DFT results

HfPtSe3Te [P3m1] by HSE06+D3(BJ) -> volume 23.1 Å³ per atom
Hf2C [P-31m] by rSCAN -> volume 16.0 Å³ per atom